First-principles data

monoclinic SrNi(CN)4·5H2O(010) surface (space group C2/m), terminated by 2 H over 2 H and 2 N, from the bulk band edges; HSE06; valence band maximum below the vacuum level: 7.6 eV
ordered crystalline indium gallium zinc oxide, H_i diffusion, +1 charge state; RPA+ on r2SCAN's orbitals (remark: this method missed its lab check); [0 1 0] migration barrier: 0.46 eV
rhombohedral indium trifluoride(0001) surface (space group R-3c), terminated by half a plane of F over In, from the bulk band edges; r2SCAN; conduction band minimum below the vacuum level: 6.6 eV
BiSbTe3 (space group P2/m), interstitial Sb; HSE06; (3+/+) CTL above the VBM: 0.52 eV; (3+/+) CTL below the CBM: 0.12 eV
cubic Bi12TiO20 (space group I23), interstitial H atom, growth conditions most conducive to defect formation; r2SCAN with HSE06 band edges; formation energy (charge +1, Fermi level at VBM): -1.56 eV; formation energy (charge -1, Fermi level at VBM): 4.15 eV
NaZn(SO4)F (space group C2/c), (100) surface, ending in O over O and NaZnSF, from the bulk band edges; HSE06; conduction band minimum below the vacuum level: 2.0 eV
InAl3N4 (space group Cm), Mg on Al's site, site 2a at 0.75 0 0.09, in equilibrium with the phases into which the crystal would decompose; r2SCAN with HSE06 band edges (remark: further charges may be stable); formation energy (charge -1, Fermi level at VBM): 1.95 eV
orthorhombic Ba2SrO3 (space group Immm), Cl substituting for O, crystallographic position 4j, x/a = 0.5, y/b = 0, z/c = 0.15; r2SCAN with HSE06 band edges (remark: further charges may be stable); (+/0) CTL above the VBM: 3.54 eV; (+/0) CTL below the CBM: 0.00 eV